Calculated properties

- ZrCp(NMe2)3 adsorbed on bare Cu2O(111), coverage 0.81 per nm², intact: rev-vdW-DF2//r2SCAN+rVV10 (remark: not checked against measurements; partly dissociated, with a bond stretched by over 18%; distant slab atoms move, so it may depend on the cell's size; the surface is metastable, as it has a lower form) adsorption energy E<sub>ads</sub> (negative = exothermic) -2.57 eV
- Mo(110), with half a layer of O in threefold hollows (2×1) versus amorphous SiO2 with 4.1 OH per nm², initial uptake of Mo(CO)6 with no inhibitor, precursor at 10 Pa: transition-state theory on r2SCAN+rVV10 (no better than guessing on published processes) (remark: this method missed its lab check on sticking probabilities; first steps on ideal surfaces, not a film's selectivity; one patch of a glass that a learned potential made; the limits are for a further step that takes 1 s or no time; the slab has a lower form; this approach missed its lab check on selectivity; uptake on O-covered Mo may be too high) lower limit of log10 of the uptake rate on O-covered Mo over that on SiO2 (150 °C) 4.4, lower limit of log10 of the uptake rate on O-covered Mo over that on SiO2 (250 °C) 0.7, lower limit of log10 of the uptake rate on O-covered Mo over that on SiO2 (350 °C) -1.8, upper limit of log10 of the uptake rate on O-covered Mo over that on SiO2 (150 °C) 9.9, upper limit of log10 of the uptake rate on O-covered Mo over that on SiO2 (250 °C) 8.8, upper limit of log10 of the uptake rate on O-covered Mo over that on SiO2 (350 °C) 8.1
- ferroelectric orthorhombic HfO<sub>2</sub>, O<sub>i</sub> defect, charge +1, spin 1/2, about C1 symmetry, nucleus: O with 3 Hf at 2.04 to 2.17 Å, 2.43 Å from the atom with the most spin: PBEsol on HSE06 geometries (remark: this charge is never the stable one; the electron may be partly the host's own) Fermi contact hyperfine coupling a<sub>iso</sub> of ¹⁷O -4.22 MHz, oxygen-17 anisotropic hyperfine constant b, defined by A∥ = a + 2b -12.0 MHz, ¹⁷O nuclear quadrupole coupling e²Qq/h 1.01 MHz, spin-up minus spin-down electron count in the atom's Voronoi cell 0.076 electrons
- clean Ge(100)-p(2×2) with buckled dimers, SiCl4 adsorbed, 1.28 nm² cell: rev-vdW-DF2//r2SCAN+rVV10 (remark: this method missed its lab check on desorption) ΔE<sub>ads</sub> for the molecularly adsorbed state (negative = stable) -0.39 eV
- isolated neutral Ar–Fe atom pair, lowest electronic state found, classical scattering by the repulsive part of the potential, Fe striking Ar at rest, by laboratory energy: scalar-relativistic r2SCAN (remark: not checked against measurements) nuclear stopping cross-section ε<sub>n</sub> at an incident energy of 240 eV 362 eV Å², nuclear stopping cross-section ε<sub>n</sub> at an incident energy of 719 eV 632 eV Å², nuclear stopping cross-section ε<sub>n</sub> at an incident energy of 2398 eV 1110 eV Å², nuclear stopping cross-section ε<sub>n</sub> at an incident energy of 7194 eV 1570 eV Å²
- surface reaction NH<sub>3</sub>(ads) + F(ads) → NH<sub>2</sub>(ads) + HF(ads) on Si-terminated C49 TiSi<sub>2</sub>(021) (a < c < b setting): optB88-vdW//rev-vdW-DF2 (remark: not checked against measurements) reaction energy at infinite separation of the adsorbed species 0.49 eV
- B at the coincidence interface of Ir(111) with Ti-terminated TiN(111), one solute atom per 1.02 nm², matched at 16:13 surface cells, rotated by 13.9°, TiN strained by 0.8% and 0.8%: PBEsol (remark: not checked against measurements; an idealized interface, with no sites tried inside the TiN) segregation energy at the most stable site, relative to an interstitial site in bulk Ir (negative = favorable segregation) -0.94 eV
- beta-Ga<sub>2</sub>O<sub>3</sub> (C2/m, no. 12), Ag<sub>Ga</sub> defect, on the Ga site with 6 O neighbours at a mean 2.00 Å, net spin 1 μB at charge -1 and 0 μB at charge -2: r2SCAN (remark: the host also self-traps holes; such values missed their lab check) emission bandwidth at 0 K for hole capture by a center of charge -2 0.46 eV
- amorphous Si<sub>3</sub>N<sub>4</sub>, surface groups: 4.3 NH<sub>2</sub>/nm² + 4.3 NH/nm², reaction N-H* + Ru(EtCp)2 → N-Ru(EtCp)* + EtCpH (Ru(EtCp)2 = bis(ethylcyclopentadienyl)ruthenium) at a full inhibitor layer of acetic acid (bound by AcOH + NH2* → C2H3O2* + NH3; 4.3 per nm²), 1.16 nm² cell, gas at 10 Pa: transition-state theory on HSE06-D3(BJ)//r2SCAN+rVV10 (remark: not checked against measurements; a spectator ligand has slipped on or left its metal; its edge-sharing tetrahedra may be unusually reactive; one patch of a glass that a learned potential made; the slab has a lower form; with estimated vibrations) log10 of the net rate per site in s⁻¹ at 150 °C, ignoring competing reactions -31.1, log10 of the net rate per site in s⁻¹ at 250 °C, ignoring competing reactions -25.5, log10 of the net rate per site in s⁻¹ at 350 °C, ignoring competing reactions -21.6
- reaction Rh(C2H4)2(Cp)* → Rh(cyclo[CCHCHCHCH])(C2H4)2* + H* on Rh(111) precovered with 3.8 NH per nm², 1.57 nm² cell: rev-vdW-DF2 (remark: this method missed its lab check on clean surfaces' barriers) activation energy (E<sub>a</sub>) relative to the adsorbed reactant state 0.58 eV, ΔE<sub>TS</sub> relative to the clean surface (gas-phase reference for both) 0.50 eV
- Ta(NH<sub>2</sub>)(HF)F<sub>4</sub>(ads) on nitrogen-terminated ε-TaN(10-11): optB88-vdW//rev-vdW-DF2 (remark: the same calculation in rev-vdW-DF2 missed its lab check; some starts fell apart, so it may be short-lived) ΔE<sub>form</sub> (ref. Ta(s), HF(g), NH<sub>3</sub>(g), H<sub>2</sub>(g)) -9.30 eV
- MoO(C<sub>2</sub>H<sub>5</sub>)F<sub>3</sub>(a) → MoOF<sub>3</sub>(a) + C<sub>2</sub>H<sub>5</sub>(a) on the molybdenum (110) surface: harmonic transition-state theory on optB88-vdW//rev-vdW-DF2 (remark: the same calculation in rev-vdW-DF2 missed its lab check on barriers) decadic logarithm of the forward rate coefficient in s⁻¹ at 200 °C 8.3, decadic logarithm of the forward rate coefficient in s⁻¹ at 300 °C 9.2, decadic logarithm of the forward rate coefficient in s⁻¹ at 400 °C 9.8, log10 of the reverse reaction rate per site in s⁻¹ at unit coverages and 300 °C 3.9